Calculated properties

## monoclinic HfO2 in P21/c, Pd on Hf's site, in its lowest form at each charge
HSE06 results
remark: not checked against measurements
(0/1-) CTL above the VBM: 2.31 eV
d(E_T − E_V)/dp, 0/-1 level: 29 meV/GPa
pressure coefficient of E_C − ε(0/-1): -29 meV/GPa